Simulation summary

When MoCl5 adsorbed on a full inhibitor layer of pivalic acid (bound by tBuCOOH + OH* → C5H9O2* + H2O; 2.8 per nm²) on amorphous SiO2 with 4.1×10¹⁴ OH/cm² (1.45 nm² cell, gas at 10 Pa) is calculated with transition-state theory on optB88-vdW//r2SCAN+rVV10 (remark: not checked against measurements; one patch of a glass that a learned potential made; the slab has a lower form; with estimated vibrations), the log10 of the equilibrium fractional coverage of the molecular (non-dissociated) precursor state at 400 °C, ignoring its reactions is -5.6.